First-principles data

* SrCu2SiS4 (I-42m), (100) surface, 12.3 Å film: DFT-r2SCAN electron affinity χ 3.11 eV
* NaSO$_{4}$ (P$\bar{1}$, No. 2), (001) surface plane, film 17.3 angstroms in thickness: DFT (LDA) electron affinity χ 3.02 eV
* zinc-blende CdSe (F-43m), (110) surface, 4.3 Å film: DFT-PBEsol electron affinity χ 3.83 eV [experiment: CdSe (wurtzite, P63mc): electron affinity 4.95 eV (300 K)]
* Ga$_{2}$CuAsTe$_{2}$ (I$\bar{4}$m2, No. 119), (100) surface plane, film 10.4 angstroms in thickness: DFT-HSE06 electron affinity χ 3.90 eV
* YAsO (Imm2, No. 44), (100) surface plane, film 3.9 angstroms in thickness: DFT-PBEsol electron affinity χ 3.59 eV
* SiTe$_{2}$ (silicon ditelluride), neutral Te vacancy (site 2 of 2) in a sheet, 24-atom host supercell: mBEEF electron affinity χ 3.70 eV
* SnNaF$_{2}$Br (P2$_{1}$/m, No. 11), (010) surface plane, film 8.1 angstroms in thickness: DFT-HSE06 electron affinity χ 1.92 eV
* Bi$_{2}$Sb$_{3}$GaTe$_{9}$ (Cm, No. 8), 2D sheet, 2-layer-thick film: PBEsol+D3 (remark: doubtful) electron affinity χ 4.58 eV